First-principles data

Task: estimate the r2SCAN result for PtRhSc2 (space group P4/mmm, No. 123).
Answer: states at the Fermi level 0.47 per eV per atom